Calculated properties

the second transition state in the aqueous cleavage of the Si-Si bond of SiH(SiH3)2-SiH3 (a cluster model of silicon) by water (helped by H3PO4) (3 further explicit waters, etchant at 1 mol/L, associative path; at this point: Si-Si breaks and H transfer) was studied in B3LYP-D4/C-PCM, where its Si-Si distance (bond to the leaving group) equals 3.449 Å and its magnitude of the imaginary frequency equals 218 cm-1. Within B3LYP-D4/C-PCM, the intermediate in the aqueous oxidation of the Si-Si bond of SiH2(OH)-SiH2SiH3 (a cluster model of silicon) by peracetic acid (3 further explicit waters, etchant at 1 mol/L, multistep oxidation; at this point: adduct) is found to have a Si-Si distance (bond to the leaving group) of 2.348 Å. the first intermediate in the aqueous cleavage of the Si-Si bond of SiF-Si at a corner of a ten-atom cage cut from silicon and capped with H, as on a (111) face (a cluster model of silicon) by OH⁻ (3 further explicit waters, etchant at 1 mol/L, associative path; at this point: adduct) was studied in B3LYP-D4/C-PCM, where its Si-Si distance (bond to the leaving group) equals 2.360 Å, its Si-O distance (new bond) equals 1.717 Å and its angle between the new bond and the bond to the leaving group equals 119 degrees. Within B3LYP-D4/C-PCM, the second intermediate in the aqueous cleavage of the Si-Si bond of SiH2(OH)-Si(SiH3)2GeH3 (a cluster model of SiGe) by HF2⁻ (3 further explicit waters, etchant at 1 mol/L, associative path; at this point: adduct) is found to have a Si-Si distance (bond to the leaving group) of 2.358 Å, a Si-F distance (new bond) of 1.734 Å and an angle between the new bond and the bond to the leaving group of 93 degrees. the third intermediate in the aqueous cleavage of the Si-Si bond of SiH2(OH)-SiF3 (a cluster model of silicon) by HF2⁻ (3 further explicit waters, etchant at 1 mol/L, associative path; at this point: with the bond broken and a new group on the center) was studied in B3LYP-D4/C-PCM, where its Si-Si distance (bond to the leaving group) equals 4.865 Å. Within B3LYP-D4/C-PCM, the second transition state in the aqueous cleavage of the Si-Si bond of SiF3-SiH3 (a cluster model of silicon) by OH⁻ (3 further explicit waters, etchant at 1 mol/L, associative path; at this point: 2 H transfers) is found to have a Si-Si distance (bond to the leaving group) of 2.347 Å and a magnitude of the imaginary frequency of 260 cm-1. the third transition state in the aqueous oxidation of the Si-Si bond of SiF-Si at a corner of a ten-atom cage cut from silicon and capped with H, as on a (111) face (a cluster model of silicon) by HO2⁻ (3 further explicit waters, etchant at 1 mol/L, multistep oxidation; at this point: Si-O forms, O-O breaks and H transfer) was studied in B3LYP-D4/C-PCM, where its Si-Si distance (bond to the leaving group) equals 4.031 Å and its magnitude of the imaginary frequency equals 461 cm-1. Within B3LYP-D4/C-PCM, the second transition state in the aqueous oxidation of the Si-Si bond of Si(OSiH3)3-SiH3 (a cluster model of silicon under its native oxide) by peracetic acid (3 further explicit waters, etchant at 1 mol/L, multistep oxidation; at this point: Si-O forms, Si-Si breaks, O-O breaks and 2 H transfers) is found to have a Si-Si distance (bond to the leaving group) of 2.420 Å and a magnitude of the imaginary frequency of 417 cm-1. Within B3LYP-D4/C-PCM, the first intermediate in the aqueous cleavage of the Si-Si bond of SiH(GeH3)2-SiH3 (a cluster model of SiGe) by F⁻ (3 further explicit waters, etchant at 1 mol/L, associative path; at this point: adduct) is found to have a Si-Si distance (bond to the leaving group) of 2.340 Å, a Si-F distance (new bond) of 1.920 Å and an angle between the new bond and the bond to the leaving group of 92 degrees. the second transition state in the aqueous cleavage of the Si-Si bond of SiHF2-SiH3 (a cluster model of silicon) by HF2⁻ (3 further explicit waters, etchant at 1 mol/L, associative path; at this point: Si-F forms and H transfer) was studied in B3LYP-D4/C-PCM, where its Si-Si distance (bond to the leaving group) equals 2.369 Å, its magnitude of the imaginary frequency equals 187 cm-1, its Si-F distance (forming bond) equals 2.233 Å and its angle between the forming bond and the bond to the leaving group equals 83 degrees. Within B3LYP-D4/C-PCM, the first transition state in the aqueous cleavage of the Si-Si bond of SiH2-SiH2 in the ring SiH2(SiH2)5 (a cluster model of amorphous silicon) by water (3 further explicit waters, in pure water, associative path; at this point: Si-O forms and 2 H transfers) is found to have a Si-Si distance (bond to the leaving group) of 2.352 Å, a magnitude of the imaginary frequency of 414 cm-1, a Si-O distance (forming bond) of 1.900 Å and an angle between the forming bond and the bond to the leaving group of 91 degrees. Within B3LYP-D4/C-PCM, the second transition state in the aqueous cleavage of the Si-Si bond of SiH2(OH)-Si(GeH3)3 (a cluster model of SiGe) by OH⁻ (3 further explicit waters, etchant at 1 mol/L, associative path; at this point: Si-Si breaks) is found to have a Si-Si distance (bond to the leaving group) of 2.988 Å and a magnitude of the imaginary frequency of 38 cm-1. the second transition state in the aqueous cleavage of the Si-Si bond of SiH(SiH3)(OH)-SiH3 (a cluster model of silicon) by acid hydrolysis with H3O⁺ (3 further explicit waters, etchant at 1 mol/L, associative path; at this point: Si-Si breaks and 2 H transfers) was studied in B3LYP-D4/C-PCM, where its Si-Si distance (bond to the leaving group) equals 3.091 Å and its magnitude of the imaginary frequency equals 130 cm-1. the intermediate in the aqueous cleavage of the Si-Si bond of Si(SiH3)2F-SiH3 (a cluster model of silicon) by water (3 further explicit waters, in pure water, associative path; at this point: adduct) was studied in B3LYP-D4/C-PCM, where its Si-Si distance (bond to the leaving group) equals 2.352 Å, its Si-O distance (new bond) equals 1.894 Å and its angle between the new bond and the bond to the leaving group equals 91 degrees. Within B3LYP-D4/C-PCM, the intermediate in the aqueous oxidation of the Si-Si bond of Si(SiH3)F2-SiH3 (a cluster model of silicon) by H2O2 with HF (3 further explicit waters, etchant at 1 mol/L, its parts already together, multistep oxidation; at this point: adduct) is found to have a Si-Si distance (bond to the leaving group) of 2.363 Å, a Si-O distance (new bond) of 1.888 Å and an angle between the new bond and the bond to the leaving group of 87 degrees. the intermediate in the aqueous oxidation of the Si-Si bond of Si(GeH3)(SiH3)(OH)-SiH3 (a cluster model of SiGe) by H2O2 (3 further explicit waters, etchant at 1 mol/L, multistep oxidation; at this point: adduct) was studied in B3LYP-D4/C-PCM, where its Si-Si distance (bond to the leaving group) equals 2.359 Å.